Calculated properties

Crystal  Space group  System  Method  Remark  Result
PbCdSn2Se4  P2/m  -  HSE06  -  volume 26.7 Å³/atom
Zn2SnSiN4  I-4, no. 82  biaxially strained by -2% in the (001) plane  r2SCAN+D3(BJ)  -  strain energy per atom 6.839 meV/atom; direction-averaged in-plane stress σip (positive for tension) -4.825 GPa
Ba2GaTaO6  Fm-3m, no. 225  at the lattice parameters of Ba2InTaO6  PBEsol  without LO-TO splitting  ω_max(Γ) 692 cm^-1
Hf2TiSeS5  Cm, no. 8  -  r2SCAN+D3(BJ)  doubtful  average electron effective mass 0.82 m0
SnGe5N8  Pm, no. 6  -  PBEsol  doubtful: two programs disagree under PBEsol  enthalpy of formation -0.06 eV/atom
ZrCu2Ge  P63/mmc, no. 194  -  PBEsol  without LO-TO splitting  ω_max(Γ) 234 cm^-1
Ag2HfSe3  Imm2, no. 44  -  LDA  -  volume 25.5 Å³/atom
cesium hexachloroplutonate(IV)  P-3m1, no. 164  (11-20) biaxial strain, ε∥ = +2.4%, ε⊥ = 0  r2SCAN  -  magnetization M 0.44 μB/atom
Ba2F5  Ibam, no. 72  -  r2SCAN+SOC  -  N(E) within ~0.4 eV of EF 0.990 states/eV per atom
RbCO3  R-3c, no. 167  (11-20) biaxial strain, ε∥ = -3.6%, ε⊥ = 0  PBEsol  doubtful: the average over energy may be far from the value at the Fermi level itself, and can even change the other way  N(E) within ~0.2 eV of EF 1.086 states/eV per atom
Hg3NBr3  Pm, no. 6  at the lattice parameters of Hg3NI3  HSE06  -  calculated E_gap 1.34 eV
Ti2As  P4/nmm  -  HSE06  -  N(E) within ~0.2 eV of EF 0.502 states/eV per atom